First-principles data

crystal & case & method & remark & result \\
\hline
bare Si(100), with buckled dimers (p(2×2)) & reaction Si2H6 → SiH3* + SiH3*, 1.18 nm² cell & HSE06-D3(BJ)//r2SCAN+rVV10 & r2SCAN+rVV10 missed its lab check on barriers; a lower path may exist; an approximate top, which may be no true saddle & activation barrier from the adsorbed state 0.80 eV; TS energy relative to separated reactants -0.04 eV \\
amorphous SiO2 with 2.1 OSiMe3 and 2.1 OH per nm² & etch step (*O)3Si(OH) + HCl(g) → (*O)2SiCl(OH) + *OH (HCl breaking the Si-O back bond), at the Si that starts bonded to O at 1.61, O at 1.61, O at 1.62 and O at 1.65 Å, whose 1.65 Å bond breaks, 1.45 nm² cell & r2SCAN+rVV10 & this method missed its lab check on barriers; one patch of a glass that a learned potential made; one site of one small amorphous model; the reference surface relaxed to a lower form & activation energy from the adsorbed state 1.98 eV; barrier height relative to the separated reactants 1.67 eV; reverse activation barrier 0.23 eV; overall Ea (max. rise from any state to a later state) 1.98 eV \\
β-Si3N4(0001) with 6.0 NH2 and 6.0 NH per nm² & reaction N-SiH3* + N → N-SiH2* + NH (hydrogen abstraction by a radical; following N-H* + SiH3(NiPr2) → N-SiH3* + HNiPr2; the grafted Si is bonded to one NH of the surface), 1.50 nm² cell & rev-vdW-DF2//r2SCAN+rVV10 & not checked against measurements & activation energy from the adsorbed state 0.24 eV; ETS relative to the separated reactants 0.09 eV; back-reaction barrier from the surface-bound products 0.19 eV; overall barrier Eb (biggest climb from any state to a downstream state, up to and including desorption) 0.29 eV \\